Computed values

Within RPBE, the (121) surface of CrAu4 (I4/m) is found to have an OH adsorption energy (RPBE) of 0.05 eV.

Within r²SCAN, the (110) facet of cubic AlCu2Ti (Fm-3m) is found to have a surface energy of 1.96 J/m².

Within r²SCAN, Cl_i in orthorhombic La3PbSn6 (Cmmm) (remark: with one Sn atom pushed out of its site, with the framework broken) is found to have a Cl binding energy (one added atom) of 1.13 eV.

Within r²SCAN, the (001) facet of triclinic Al7BiIn24N32 (P1) is found to have a surface energy of 1.39 J/m².

O3-NaCrO2 (R-3m) was studied in r²SCAN+U, where its elongation of the Wulff shape equals 1, its equilibrium morphology flatness equals 1.02, its proportion of the equilibrium particle surface occupied by the dominant facet type equals 94 %, its ⟨γ⟩_Wulff equals 1.09 J/m², its formation energy of a 5 nm nanoparticle equals -2.172 eV atom⁻¹ and its equilibrium morphology sphericity equals 0.828.

Within rev-vdW-DF2, rhombohedral SbSe3Y (R3m) is found to have a calculated bandgap energy of 0.79 eV.

The (010) facet of orthorhombic CuHf3O (Cmcm) was studied in r²SCAN+rVV10, where its E_vac − EF equals 3.78 eV.

Within r²SCAN, FeCoB (Fmmm) is found to have a ρ of 7.89 g/cm^3, an E_hull (compound itself excluded from the hull) of 45 meV per atom, a crystal binding energy relative to isolated atoms of 5.39 eV atom⁻¹ and a DOS at EF of 0.51 per eV per atom.

Al2BiSb (I-42d) was studied in r²SCAN, where its G-modulus equals 29 GPa and its Young's modulus equals 74 GPa.

ZrTaC2 (R-3m) was studied in r²SCAN+rVV10, where its average volume per atom equals 11.9 Å^3/atom.

The (1-10) facet of triclinic F2O3Te2 (P-1) was studied in r²SCAN+D4, where its surface energy equals 0.30 J/m².

Within r²SCAN+rVV10, the (100) facet of tetragonal As4GeSnZn2 (I-4) is found to have a surface energy of 0.87 J/m².